First-principles data

The (100) surface of Sr4PbSe5 in I4/m (4.9 Å film) was studied in GW (G0W0@PBEsol), where its calculated band gap equals 2.17 eV.

AuZn4Ga in P4/mmm was studied in mTASK, where its calculated band gap equals 0.00 eV.

The (010) surface plane of SnPtO₄ in Cmmm, orthorhombic (13.2 Å film) was studied in optB88-vdW, where its calculated band gap equals 0.00 eV.

Within HSE, CuAgB₂S₄ in I4̄, tetragonal is found to have a calculated band gap of 3.01 eV.

Within HISS, the (110) surface of Zr4NiZn3 in P4/mmm (9.2 Å film) is found to have a calculated band gap of 0.00 eV.

Within HSE, the (010) surface plane of CuHgO₂ in C2/m, monoclinic (7.5 Å film) (remark: doubtful) is found to have a calculated band gap of 0.44 eV.

The (001) surface plane of Pt₂Ni in I4/mmm, tetragonal (22.0 Å film) was studied in HSE, where its calculated band gap equals 0.00 eV.

A film with its surfaces parallel to the (110) planes of CdSnSb₂ (about 14 Å thick) was studied in HSEsol, where its calculated band gap equals 0.59 eV.